Calculated properties

When an O vacancy with added 2 F near the interface of SiO2 on Si0.5Ge0.5(001) strained to Si (0.3 Å deep in Si0.5Ge0.5, measured from interface 1) is calculated with HSE06 (remark: one site in one model; shallow levels aren't counted), the equilibrium defect charge state across the full band gap of Si0.5Ge0.5 is 0.00 e.